compound, symmetry, theory, remark, result
Li₂AuBi, Fm3̄m, DFT (LDA), -, ρ 10.34 g/cm³; average nearest-neighbour interatomic distance 2.798 Å; cell parameter a 6.462 Å; average distance from the Au site to its 8 nearest neighbors 2.798 Å
ordered Ga₀.₅Sc₀.₅N, P3m1, DFT-PBEsol, -, minimum optical phonon frequency ω_min at the Γ point (imaginary modes negative) 144.7 1/cm; mean electronic dielectric constant ε∞ 6.605
SiSn, R-3m, DFT-PBE, -, formation energy from the elements 0.24 eV atom⁻¹
MnCoAlSi, F-43m, DFT-r2SCAN, doubtful: it includes the strain energy of another functional's geometry, formation energy from the elements -0.33 eV atom⁻¹